Task: estimate the phonons at Γ and the response to a field (r2SCAN+rVV10) result for rhombohedral LaCo4Sn3Sb9 (lanthanum cobalt tin antimonide) (space group R3) (temperature: 300, bands: hse06, carriers: electrons, doping: 19).
Answer: total (electronic + ionic) dielectric constant passed to AMSET 55.2 and effective polar-optical-phonon (POP) energy 16 meV

Task: estimate the phonons at Γ and the response to a field (r2SCAN+rVV10) result for rhombohedral ScInSe2 (scandium indium selenide) (space group R-3m) (temperature: 600, bands: hse06, carriers: electrons, doping: 19).
Answer: total (electronic + ionic) dielectric constant passed to AMSET 40.7 and effective polar-optical-phonon (POP) energy 19 meV